First-principles data

With r2SCAN, we obtain for cubic Mo3Al [Pm-3n] (Cr3Si structure, under uniaxial tensile stress along [100]) a distance between the Mo-Mo neighbours that the load stretches most (at 0% tensile strain) of 2.473 Å, a distance between the Mo-Mo neighbours that the load stretches most (at 1% tensile strain) of 2.497 Å, a distance between the Mo-Mo neighbours that the load stretches most (at 2.5% tensile strain) of 2.535 Å, a distance between the Mo-Mo neighbours that the load stretches most (at 5% tensile strain) of 2.596 Å, a distance between the Mo-Mo neighbours that the load stretches most (at 7.5% tensile strain) of 2.658 Å and a distance between the Mo-Mo neighbours that the load stretches most (at 10% tensile strain) of 2.720 Å.